Computed values

DFT (r2SCAN) run on R3m-phase InGaZnO4 doped on the Zn site at Nb/(Nb + Zn) = 11.1 at.% (1.4×10²¹ Nb atoms/cm³), crystal with Ga and Zn in separate layers, periodic array of neutral dopants, at the undoped r2SCAN lattice, site symmetry m (remark: not checked against measurements) finished: M_tot per dopant = 1.82 μ_B
r²SCAN+rVV10//rev-vdW-DF2 run on CH3CH2OH adsorbed on Ru(0001) precovered with 1.3 PhEt per nm², 1.59 nm² cell, PhEt: ethylbenzene (remark: the same calculation in rev-vdW-DF2 missed its lab check on clean surfaces) finished: E_ad (negative = bound) = -0.85 eV
HSE06 on r²SCAN geometries run on amorphous In-Ga-Zn oxide (In:Ga:Zn = 1:4:1), In atom (neighbours O at 2.10, 2.13, 2.13, 2.16 and 2.27 Å; nearest metal Ga at 3.26 Å; 5.17 Å from the defect) at an O vacancy (charge +1; the missing O was bonded to 1 Ga and 2 Zn; nearest metals Zn at 1.6 Å, Ga at 2.0 Å, Zn at 2.2 Å, Ga at 3.2 Å and In at 3.6 Å) (remark: a learned potential made the glass; this form is never the stable one in HSE06) finished: l = 0 component of the spin population in the atom's PAW augmentation sphere = 0.003 electrons, l = 1 projected spin population in the atom's PAW augmentation sphere = 0.002 electrons, local d spin magnetization in the PAW sphere = 0.001 electrons
DFT (LDA) run on Pca2₁ Hf0.5Zr0.5O2, (111) film at +1% biaxial strain, one quasi-random Hf16Zr16O64 cell, uniform polarization reversal with the polar and spacer layers swapping roles (remark: not checked against measurements) finished: ferroelectric polarization P_s along c, half of the total reversal 2P_s = 54.4 μC cm⁻²
r²SCAN-D4//PBE0-D3(BJ) run on gas-phase reaction Zr(NEt2)4 + H2S → Zr(NEt2)3(SH) + HNEt2 (remark: not checked against measurements; the barrier from the reactants' complex may be much higher) finished: ΔH^‡ at 298 K for one step, referenced to isolated reactants = -9.5 kJ/mol
DFT-PBEsol run on rutile TiO2/SiO2 (110) superlattice, 2 and 2 cation planes in turn, stress-free, space group Pma2, the ideal rutile cell's axes a ≤ b, single domain at 0 K and fixed strain (remark: the same calculation in r2SCAN+rVV10 missed its lab check; functionals disagree on whether it's polar; the cell is polar, so this may be a frozen ferroelectric's response; undoped rutile TiO2 comes out much too soft) finished: mean static relative permittivity = 55.1, out-of-plane static dielectric constant = 24.4, static dielectric constant along a = 33.8, b-axis static k value = 33.8, total (ionic + electronic) dielectric constant in the c direction = 97.6
transition-state theory on HSE06-D3(BJ)//r²SCAN+rVV10 run on hydroxylated ZrO2(-111) in the monoclinic phase, with 4.5 bridging OH/nm², reaction O-H* + Zr(NMe2)4 → O-Zr(NMe2)3* + HNMe2 (Zr(NMe2)4 = tetrakis(dimethylamido)zirconium) at a full inhibitor layer of acetic acid (bound by AcOH + OH* → C2H3O2* + H2O; 4.5 per nm²), less one molecule per cell,, 1.33 nm² cell, gas at 10 Pa (remark: not checked against measurements; an unconfirmed saddle; with estimated vibrations) finished: Arrhenius activation energy for reaction from the adsorbed state (250 °C) = 0.02 eV, common logarithm of the forward reaction rate coefficient (per second, from the adsorbed state) at 250 °C = 12.9, log10(k_rev/s⁻¹) at 250 °C = 12.0, log10 of the probability of reaction per gas-surface collision at 250 °C = 0.0
RPBE + defect scattering theory run on cubic Mo3Si (space group Pm-3n), off-center F on the Mo site (remark: not checked against measurements) finished: specific residual resistivity (dilute limit) = 22.8 μΩ cm per at.%
RPBE//rev-vdW-DF2 run on reaction AlH3(N(CH3)3)* → AlH2(N(CH3)3)* + H* on Ir(111) precovered with 11.6 F per nm², 1.03 nm² cell (remark: the saddle has no imaginary mode on a rigid slab; the clean surface's value is doubtful) finished: transition-state destabilisation relative to the clean surface, both energies referenced to the gas (positive = less stable) = -1.81 eV
harmonic transition-state theory on optB88-vdW//rev-vdW-DF2 run on dissociation of adsorbed CH2OH into CHOH* and H* on Si-terminated NbSi2(10-12) (remark: the same calculation in rev-vdW-DF2 missed its lab check on barriers; the surface itself rearranges) finished: log₁₀(k_−1/s⁻¹), reverse step, per site with θ = 1 for each reacting adsorbate, T = 300 °C = 6.0
scalar-relativistic PBE0 run on isolated Mg⁰–Xe⁰ atom pair, lowest electronic state found, relative to the separate atoms (remark: not checked against measurements) finished: pair interaction energy at an interatomic distance of 1.1 Å = 84.47 eV, pair interaction energy at an interatomic distance of 1.2 Å = 60.61 eV, pair interaction energy at an interatomic distance of 1.3 Å = 44.28 eV, pair interaction energy at an interatomic distance of 1.4 Å = 32.54 eV, pair interaction energy at an interatomic distance of 1.5 Å = 23.90 eV, pair interaction energy at an interatomic distance of 1.6 Å = 17.53 eV
ωB97M-V//ωB97X-D3(BJ) run on gas-phase dissociation Zn(tBu)2 → Zn(tBu) + tBu (remark: not checked against measurements) finished: dissociation energy at 0 K = 2.38 eV